* Ge(100)-(2×1)-H with H–Ge–Ge–H dimers, after uptake of 0.8 O per nm², reaction 1/2 O2(g) → O(surface), 1.28 nm² cell: RPBE//r²SCAN+rVV10 (remark: r2SCAN+rVV10 missed its lab check on metals) average ΔE of reaction over the coverage range from zero to the present coverage -2.21 eV
* I-covered (7.7 per nm²) rearranged C54-TiSi2(001), starting from the bare surface, reaction HI(g) → I(surface) + 1/2 H2(g), 1.57 nm² cell: RPBE//r²SCAN+rVV10 (remark: not checked against measurements; a rebuilt layer, which a real surface needn't reach) average ΔE of reaction over the coverage range from zero to the present coverage -0.94 eV
* initially clean Au(111) after adsorption of 13.7 O atoms per nm², reaction H2O(g) → O(surface) + H2(g), 0.87 nm² cell: RPBE//r²SCAN+rVV10 (remark: r2SCAN+rVV10 missed its lab check; a rebuilt layer, which a real surface needn't reach) average ΔE of reaction over the coverage range from zero to the present coverage 2.64 eV
* surface of amorphous InGaZnO4, initially clean, with HCl adsorbed at an areal density of 7.7 nm⁻², reaction HCl(g) → HCl(surface, split or whole), 1.16 nm² cell: RPBE//r²SCAN+rVV10 (remark: not checked against measurements; a rebuilt layer, which a real surface needn't reach; one patch of a glass that a learned potential made) average reaction energy from 6.0 per nm² to this coverage -0.34 eV
* initially bare tetragonal SrTiO3(001), SrO-ended, after adsorbing 2.5 HCl per nm², reaction HCl(g) → HCl(surface, split or whole), 1.21 nm² cell: RPBE//r²SCAN+rVV10 (remark: not checked against measurements) average ΔE of reaction over the coverage range from zero to the present coverage -1.98 eV, average reaction energy from 0.8 per nm² to this coverage -1.84 eV
* initially bare α-quartz SiO2(0001), closed by siloxane bridges, after replacing 0.7 O per nm² by S, reaction O(surface) + 1/2 S2(g) → S(surface) + 1/2 O2(g), 1.44 nm² cell: RPBE//r²SCAN+rVV10 (remark: not checked against measurements) average ΔE of reaction over the coverage range from zero to the present coverage 3.24 eV
* clean C(100)-(2×1) surface of diamond, with symmetric dimers, after uptake of 19.8 Cl atoms/nm², reaction Cl(g) → Cl(surface), 1.01 nm² cell: rev-vdW-DF2//r²SCAN+rVV10 (remark: r2SCAN+rVV10 missed its lab check on metals; a rebuilt layer, which a real surface needn't reach; r2SCAN+rVV10's magnetism here may be an artefact) average ΔE of reaction over the coverage range from zero to the present coverage -2.08 eV
* initially clean NbN(100) with 5.2 nm⁻² N exchanged for O, reaction N(surface) + 1/2 O2(g) → O(surface) + 1/2 N2(g), 0.78 nm² cell: rev-vdW-DF2//r²SCAN+rVV10 (remark: not checked against measurements; the slab may be too thin) average ΔE of reaction over the coverage range from zero to the present coverage -1.80 eV